DFT results

DFT (r2SCAN) gives an O atom (bonded to 1 Ga and 2 Zn; 3.64 Å from the defect) at interstitial H (charge -1; as a hydroxyl; nearest metals Zn at 2.5 Å, In at 2.9 Å, Ga at 3.3 Å, Ga at 3.4 Å and Zn at 3.6 Å) in low-density a-InGaZnO₄ model with ρ = 4.75 g·cm⁻³ (remark: such values missed their lab check; a learned potential made the glass; it may ionize in a larger cell; metals trap two of the electrons, and in HSE06 such forms are almost never as stable as charge +1) an electric quadrupole coupling constant C_Q of the O-17 nucleus of 5.56 MHz and a η (EFG) of 0.32.
LAK on r²SCAN geometries gives an O atom (neighbours Ga at 1.82 Å (which has 4 O), In at 2.13 Å (5 O), In at 2.34 Å (6 O); 3.25 Å from the defect) at an O vacancy holding two H (charge 0; as two H on metals; the missing O was bonded to 2 In and 1 Ga; nearest metals Ga at 1.9 Å, In at 2.1 Å, In at 2.2 Å, Ga at 3.6 Å and In at 3.7 Å) in a-In-Ga-O (cation ratio In:Ga = 1:1) (remark: such values missed their lab check; a learned potential made the glass; the sign means little, as η is near 1) an electric quadrupole coupling constant C_Q of the O-17 nucleus of -3.64 MHz and a η (EFG) of 0.93.
DFT (r2SCAN) gives an O atom (bonded to 3 In and 1 Zn; 3.25 Å from the defect) at interstitial H (charge -1; as H on metal; nearest metals Zn at 1.7 Å, In at 1.9 Å, Zn at 2.7 Å, Ga at 2.9 Å and Zn at 3.4 Å) in a-InGaZnO (In:Ga:Zn = 1:1:2) (remark: such values missed their lab check; a learned potential made the glass; usually not the lowest form at this charge; includes a lasting rearrangement of the glass) an electric quadrupole coupling constant C_Q of the O-17 nucleus of -1.10 MHz and a η (EFG) of 0.69.
LAK on r²SCAN geometries gives an O atom (bonded to 2 In and 1 Ga; 3.00 Å from the defect) at interstitial H (charge +1; as a hydroxyl; nearest metals In at 2.7 Å, Ga at 2.7 Å, In at 2.8 Å, In at 2.8 Å and Ga at 3.2 Å) in amorphous In-Ga-Zn oxide (In:Ga:Zn = 4:2:3) (remark: such values missed their lab check; a learned potential made the glass) an electric quadrupole coupling constant C_Q of the O-17 nucleus of 4.34 MHz.
HSE06 on r²SCAN geometries gives an O atom (bonded to 4 Zn; 3.19 Å from the defect) at an O vacancy (charge 0; the missing O was bonded to 1 In, 1 Ga and 1 Zn; nearest metals Ga at 1.5 Å, Zn at 1.7 Å, In at 2.4 Å, Zn at 3.2 Å and In at 3.7 Å) in a-InGaZnO (In:Ga:Zn = 5:1:6) (remark: such values missed their lab check; a learned potential made the glass; the sign means little, as η is near 1) an electric quadrupole coupling constant C_Q of the O-17 nucleus of 2.64 MHz.
HSE06 on r²SCAN geometries predicts that an O atom (bonded to 3 In and 1 Ga at 2.04 to 2.30 Å) in a-InGaZnO (In:Ga:Zn = 10:1:1) (non-defective cell, melt-quench realization 3) (remark: such values missed their lab check; a learned potential made the glass) has an electric quadrupole coupling constant C_Q of the O-17 nucleus of 0.57 MHz.
HSE06 on r²SCAN geometries gives an O atom (bonded to 1 Ga and 2 Zn; 2.96 Å from the defect) at an O vacancy holding one H (charge +1; as H on metal; the missing O was bonded to 2 Ga and 2 Zn; nearest metals Zn at 1.8 Å, Zn at 2.0 Å, Ga at 2.5 Å, Zn at 3.0 Å and Ga at 3.0 Å) in a-Ga-Zn-O (cation ratio Ga:Zn = 1:1) (remark: such values missed their lab check; a learned potential made the glass) an electric quadrupole coupling constant C_Q of the O-17 nucleus of 5.18 MHz.
DFT (r2SCAN) gives an O atom (bonded to 3 Ga and 1 Zn; 2.97 Å from the defect) at an O vacancy (charge 0; the missing O was bonded to 1 Ga and 3 Zn; nearest metals Ga at 1.6 Å, Zn at 1.6 Å, Zn at 1.9 Å, Zn at 2.5 Å and Zn at 3.3 Å) in a-InGaZnO (In:Ga:Zn = 1:3:6) (remark: such values missed their lab check; a learned potential made the glass) an electric quadrupole coupling constant C_Q of the O-17 nucleus of -2.29 MHz and a η (EFG) of 0.81.
r²SCAN with semicore states gives an O atom (bonded to 3 Ga at 1.86 to 1.94 Å) in a-InGaZnO (In:Ga:Zn = 1:2:1) (non-defective cell, melt-quench realization 1) (remark: such values missed their lab check; a learned potential made the glass) an electric quadrupole coupling constant C_Q of the O-17 nucleus of 4.90 MHz.
LAK on r²SCAN geometries predicts that an O atom (bonded to 3 Ga; 3.50 Å from the defect) at interstitial H (charge +1; as a hydroxyl; nearest metals Ga at 2.3 Å, Ga at 2.6 Å, Ga at 2.6 Å, Ga at 2.7 Å and Ga at 2.9 Å) in a-In-Ga-O (cation ratio In:Ga = 1:5) (remark: such values missed their lab check; a learned potential made the glass) has an electric quadrupole coupling constant C_Q of the O-17 nucleus of 6.15 MHz.
DFT (r2SCAN) gives an O atom (bonded to 2 In and 1 Ga; 3.02 Å from the defect) at interstitial H (charge -1; as a hydroxyl; nearest metals Zn at 2.3 Å, In at 2.4 Å, In at 2.7 Å, In at 2.8 Å and In at 3.0 Å) in a-InGaZnO (In:Ga:Zn = 3:1:2) (remark: such values missed their lab check; a learned potential made the glass; metals trap two of the electrons, and in HSE06 such forms are almost never as stable as charge +1; includes a lasting rearrangement of the glass) an electric quadrupole coupling constant C_Q of the O-17 nucleus of 4.55 MHz and a η (EFG) of 0.43.
LAK on r²SCAN geometries predicts that an O atom (bonded to 3 Zn; to 4 Zn without the defect; 3.18 Å from the defect) at an O vacancy (charge +2; the missing O was bonded to 2 Ga and 2 Zn; nearest metals Zn at 1.6 Å, Zn at 2.1 Å, Ga at 2.4 Å, Ga at 2.9 Å and Zn at 3.1 Å) in amorphous Ga-Zn oxide (Ga:Zn = 1:2) (remark: such values missed their lab check; a learned potential made the glass; includes a lasting rearrangement of the glass) has an electric quadrupole coupling constant C_Q of the O-17 nucleus of 4.68 MHz.
r²SCAN with semicore states predicts that an O atom (bonded to 4 In at 2.07 to 2.29 Å) in a-InGaZnO (In:Ga:Zn = 2:1:1) (non-defective cell, melt-quench realization 5) (remark: such values missed their lab check; a learned potential made the glass; the sign means little, as η is near 1) has an electric quadrupole coupling constant C_Q of the O-17 nucleus of -1.64 MHz.
DFT (r2SCAN) predicts that an O atom (bonded to 1 In and 2 Ga; 3.40 Å from the defect) at interstitial H (charge -1; as a hydroxyl; nearest metals Ga at 2.4 Å, Ga at 2.5 Å, In at 2.6 Å, Ga at 2.7 Å and In at 2.9 Å) in a-InGaZnO (In:Ga:Zn = 1:4:1) (remark: such values missed their lab check; a learned potential made the glass; metals trap two of the electrons, and in HSE06 such forms are almost never as stable as charge +1; includes a lasting rearrangement of the glass) has an electric quadrupole coupling constant C_Q of the O-17 nucleus of 3.74 MHz and a η (EFG) of 0.32.
LAK on r²SCAN geometries gives an O atom (bonded to 1 In, 1 Ga and 1 Zn; 2.81 Å from the defect) at an O vacancy (charge +2; the missing O was bonded to 2 In, 1 Ga and 1 Zn; nearest metals Zn at 2.0 Å, Ga at 2.4 Å, In at 2.4 Å, In at 2.4 Å and Zn at 3.2 Å) in a-InGaZnO (In:Ga:Zn = 2:1:2) (remark: such values missed their lab check; a learned potential made the glass; includes a lasting rearrangement of the glass) an electric quadrupole coupling constant C_Q of the O-17 nucleus of 3.34 MHz.